When Hf$_{\mathrm{Ni}}^{×}$ in cubic HfRhNiSn in F-43m, No. 216 (32-atom cell, from the pure elements) is calculated with MACE-MPA-0 (machine-learned potential), the E$_{f}$ is 0.99 eV.